Computed values

Rb2TiBr4I2 (C2/m), (010) surface, 7.5 Å film
functional: r2SCAN
surface energy: 0.08 J m-2

CuSrAsF (P4/nmm, #129), (101) surface plane, d_slab = 11.0 Å
functional: PBEsol
surface energy: 0.75 J m-2

Au3Rh2Y3 (P-62m, #189), (10-10) surface plane, d_slab = 6.2 Å
functional: r2SCAN
surface energy: 1.58 J m-2

Cu2NiMo (P4mm, #99), (110) surface plane, d_slab = 5.5 Å
functional: PBEsol
surface energy: 2.52 J m-2

Rh3Ir7 (C2/m, #12), (010) surface plane, d_slab = 7.6 Å
functional: MACE-MPA-0 (machine-learned potential)
surface energy: 2.70 J m-2

ZnK4Sb2 (R-3m, #166), (11-20) surface plane, d_slab = 8.9 Å
functional: HSE12
remark: doubtful: it includes the strain energy of another functional's geometry
surface energy: 0.27 J m-2

Ru2CaO6 (P-31m, #162), (11-20) surface plane, d_slab = 7.8 Å
functional: r2SCAN
surface energy: 0.91 J m-2

Sn2Nb (I4/mmm, #139), (001) surface plane, d_slab = 9.3 Å
functional: r2SCAN+D3(BJ)-ATM
surface energy: 1.25 J m-2

BaH4O2Br2 (C2/c, #15), (001) surface plane, d_slab = 15.2 Å
functional: PBEsol
surface energy: 0.20 J m-2

Sn3Ni2 (P63/mmc, #194), (0001) surface plane, d_slab = 18.5 Å
functional: HSE06
remark: doubtful: it includes the strain energy of another functional's geometry
surface energy: 0.98 J m-2

BaIrNiZn (R3m), (11-20) surface, 4.3 Å film
functional: MACE-MPA-0 (machine-learned potential)
surface energy: 0.98 J m-2

PdLaSi (I41md, #109), (110) surface plane, d_slab = 12.0 Å
functional: r2SCAN
surface energy: 1.15 J m-2

gallium niobate (GaNbO4) (Pnc2, #30), (010) surface plane, d_slab = 9.3 Å
functional: SevenNet-0 (machine-learned potential)
surface energy: 1.10 J m-2

hR24-tungsten triboride, (10-10) surface plane, d_slab = 4.5 Å
functional: r2SCAN
surface energy: 3.59 J m-2

SnPtTe (Pca21, #29), (100) surface plane, d_slab = 6.5 Å
functional: HSE06
remark: doubtful: it includes the strain energy of another functional's geometry
surface energy: 0.71 J m-2

SrLa3Zn2 (P4/mmm), (101) surface, 10.9 Å film
functional: PET-OMat-S (machine-learned potential)
surface energy: 0.61 J m-2

Co6Hf2B (Fm-3m, #225), (111) surface plane, d_slab = 17.2 Å
functional: PBEsol
surface energy: 2.83 J m-2

MoHfGe (Pnma, #62), (100) surface plane, d_slab = 7.0 Å
functional: r2SCAN
surface energy: 2.86 J m-2

Al3CuCo (R3m, #160), (11-20) surface plane, d_slab = 5.5 Å
functional: r2SCAN
remark: doubtful
surface energy: 1.24 J m-2

RhLaBa2 (P4/nmm, #129), (100) surface plane, d_slab = 6.1 Å
functional: HISS+SOC
remark: doubtful: it includes the strain energy of another functional's geometry
surface energy: 0.55 J m-2

AgMgCl3 (P21/m, #11), (001) surface plane, d_slab = 17.7 Å
functional: HISS
remark: doubtful: it includes the strain energy of another functional's geometry
surface energy: 0.05 J m-2

NiSiP2 (P3m1), (11-20) surface, 3.4 Å film
functional: HSE03
remark: doubtful: it includes the strain energy of another functional's geometry
surface energy: 0.93 J m-2

lithium orthotantalate (Li3TaO4) (C2/m, #12), (010) surface plane, d_slab = 6.1 Å
functional: mBEEF
remark: doubtful: it includes the strain energy of another functional's geometry
surface energy: 0.98 J m-2

InAu4Sc2Mg (R-3m, #166), (11-20) surface plane, d_slab = 7.0 Å
functional: r2SCAN+SOC
remark: doubtful: it includes the strain energy of another functional's geometry
surface energy: 1.09 J m-2

Pb3SnSe2Te2 (Cm), (010) surface, 4.4 Å film
functional: PBEsol
surface energy: 0.26 J m-2

Pd3Sc2Mg (P-3m1, #164), (10-10) surface plane, d_slab = 4.0 Å
functional: r2SCAN
surface energy: 1.42 J m-2

Rh5Fe4Mg (P4/mmm, #123), (110) surface plane, d_slab = 8.4 Å
functional: HSE06
remark: doubtful: it includes the strain energy of another functional's geometry
surface energy: 2.08 J m-2

Ni2CoTe2 (Ibam, #72), (010) surface plane, d_slab = 10.4 Å
functional: r2SCAN
surface energy: 0.36 J m-2

NaCrF6 (Fm-3m), (001) surface, 12.2 Å film
functional: PBEsol
surface energy: 0.08 J m-2

CaCo2P2 (P4/nmm), (100) surface, 3.8 Å film
functional: LDA
remark: doubtful: it includes the strain energy of another functional's geometry
surface energy: 1.63 J m-2

MgYAu2 (P4/mmm), (110) surface, 9.6 Å film
functional: MS0
surface energy: 0.92 J m-2

ZnAgPdBa (R3m, #160), (11-20) surface plane, d_slab = 11.2 Å
functional: PBEsol
surface energy: 0.81 J m-2